When Cl on S's site in Bi4Cu4S9 (space group Pnma) (site 4c at 0.03 0.25 0.88, in the growth that favours it most) is calculated with r²SCAN with HSE06 band edges, the formation energy with Fermi level at valence band top (charge +1) is -0.39 eV and the formation energy with Fermi level at valence band top (charge -1) is 2.40 eV. When the (103) surface of Mg4In2N (space group I41/amd) (ending in Mg (out of Mg2In) over MgIn (out of Mg2In) and Mg2InN) is calculated with DFT (r2SCAN), the outer atoms move out from slab middle (Mg) is -0.34 Å. When the (10-11) surface of BaSr2V2O8 (space group R-3m) (ending in half a plane of Ba over Sr, from the bulk band edges) is calculated with DFT (r2SCAN), the electron affinity is 0.84 eV. We ran DFT (r2SCAN) on a self-localized hole in monoclinic Fr2O12W3Zr (space group C2, No. 5) and found that its trapping energy is 0.79 eV, its level above valence band is 2.52 eV, its distortion energy is 1.73 eV and its hopping barrier is 0.47 eV. We ran hybrid DFT (HSE06) on Ru migration by the interstitial mechanism in Y3Al5O12 (space group Ia-3d) (garnet, charge +4, unpaired electrons: 2) (remark: In r2SCAN a form with the displaced host atom further from the guest, or the host further rearranged, lies up to 0.2 eV below the lowest compact form) and found that its migration barrier (in all three dimensions) is 1.70 eV. When a statistically disordered mixed crystal of Ca0.75Sr0.25MoO4 (space group I4_1/a, No. 88) is calculated with hybrid DFT (HSE06), the calculated band gap is 4.97 eV. We ran r²SCAN+rVV10 with HSE06 band edges on fluorine at the tellurium position (FTe) in tetradymite (Bi2STe2) (remark: further charges may be stable) and found that its transition level above valence band (+1/0) is 0.78 eV and its transition level below conduction band (+1/0) is 0.00 eV. When the (100) surface of As2Se3 (space group Pnma) (ending in Se over AsSe, from the bulk band edges) is calculated with r²SCAN+rVV10, the electron affinity is 4.42 eV.